First-principles data

Calculations on NiSnO3 (space group R-3) with HSE06 yield an ion-clamped dielectric constant of 4.20, a n of 2.05, a double refraction of 0.035, a normal-incidence reflectivity from ε∞ of 0.118 and an optical polarizability of 6.88 Å³ per formula unit. With r²SCAN+U and HSE06, we obtain for perovskite NdTiO3 an ion-clamped dielectric constant of 4.97, a lattice contribution to the static dielectric constant of 14.3, a n of 2.23, a double refraction of 0.044, a normal-incidence reflectivity from ε∞ of 0.145 and an optical polarizability of 8.40 Å³ per formula unit. Calculations on trigonal rubidium hexafluorozirconate (space group P-3m1, trigonal) with r2SCAN yield an ion-clamped dielectric constant of 2.16, a lattice contribution to the static dielectric constant of 5.70, a n of 1.47, a double refraction of 0.018, a normal-incidence reflectivity from ε∞ of 0.036 and an optical polarizability of 10.3 Å³ per formula unit. With HSE06, we obtain for rhombohedral BaPt(BO3)2 (space group R-3, rhombohedral) an ion-clamped dielectric constant of 3.75, a n of 1.94, a double refraction of 0.251, a normal-incidence reflectivity from ε∞ of 0.102 and an optical polarizability of 14.3 Å³ per formula unit.